Calculated properties

[GGA-PBEsol] Fe2PtNiN [P4/mmm], Fe-site Ru, on 1 of 12 sublattice sites: ΔE_sub = 1.18 eV